Computed values

| crystal | space group | case | functional | remark | density of states within about 0.4 eV of the Fermi energy [states/eV per atom] |
|---|---|---|---|---|---|
| ordered NbW0.5Mo0.5S4 | Cm | -3% uniaxial strain along [001] | PBE+D3(BJ) | doubtful | 0.445 |